DFT results

non-crystalline Al2O3 carrying 7.2 fluorine atoms per nm² of surface, surface Al atom (bonded to F and 3 O, and to C of the adsorbate; 1.4 Å below the adsorbate-free surface's top heavy atom) beside intact adsorbed AlEt3, adsorbed at an areal density of 0.90/nm²
functional: HSE06 ΔSCF on r2SCAN+rVV10 geometries
remark: its lab check passed, but had no case like this; one small patch, and a learned potential made the glass; the surface is metastable, as it has a lower form; partly dissociated, with a bond stretched by over 18%; a bond of the surface opens
ΔBE(Al 2p3/2) vs. the substrate peak: -0.34 eV

NH2/NH3-terminated AlN(0001) (3:1, one adsorbate on each top Al atom), Al atom (bonded to 2 C and Cl, and to N of the surface) of intact adsorbed AlMe2Cl, adsorbed at an areal density of 1.00/nm²
functional: HSE06 ΔSCF on r2SCAN+rVV10 geometries
remark: not checked against measurements; the slab has an unscreened polarization field
shift in Al 2p3/2 binding energy from that of Al bonded to 2 C and Cl in gas-phase dimethylaluminum chloride (DMAC): -3.41 eV

pristine NiAl(110), surface Al atom (bonded to 6 Ni and 2 Al, and to Cl of the adsorbate; 0.2 Å above the adsorbate-free surface's top heavy atom; one of 2 alike) beside intact adsorbed AlCl3, adsorbed at an areal density of 1.08/nm²
functional: r2SCAN ΔSCF on r2SCAN+rVV10 geometries
remark: its lab check passed, but had no case like this
ΔBE(Al 2p3/2) vs. the substrate peak: 0.46 eV
initial-state Al 2p3/2 chemical shift referenced to the substrate signal: 0.60 eV
final-state (screening) contribution to the Al 2p3/2 binding energy shift from the substrate line: -0.14 eV

pristine RuAl(110), surface Al atom (bonded to 6 Ru and 4 Al, and to Cl and W of the adsorbate; level with the adsorbate-free surface's top heavy atom) beside reacted WOCl4 (split into Cl3OW (on Al and Ru) and Cl (on Al and Ru)), adsorbed at an areal density of 1.00/nm²
functional: PBEsol ΔSCF on r2SCAN+rVV10 geometries
remark: its lab check passed, but had no case like this; other products may be lower
ΔBE(Al 2p3/2) vs. the substrate peak: 0.74 eV